Crystal & Space group & System & Functional & Remark & log10 of the vacancy concentration per host atom required to trap 50% of the O at 100 °C & log10 of the vacancy concentration per host atom required to trap 50% of the O at 400 °C & log10 of the vacancy concentration per host atom required to trap 50% of the O at 800 °C \\
\hline
Mo₂C & Pbcn & V_C–O complex & r²SCAN & not checked against measurements; the lowest interstitial has a host atom off its site, which may take a high barrier to reach; in the undisturbed crystal it would dissolve less, bind to vacancies more strongly and perhaps move faster & -18.8 & -10.6 & -6.8 \\
NiSi₂ & Fm-3m & V_Ni–O complex & PBEsol on rescaled r²SCAN geometries & not checked against measurements & -14.6 & -8.4 & -5.5 \\